DFT results

| formula | theory | remark | minimum activation energy for surface diffusion by hopping [eV] | activation barrier for atomic exchange between the adatom and the surface layer [eV] |
|---|---|---|---|---|
| a single Ir adatom on Al(111) under 3% of biaxial tension | GGA-PBEsol | not checked against measurements; the adatom is metastable, as it's lower once it enters or rearranges the surface; it's partly embedded in the top layer | 0.728 | 0.001 |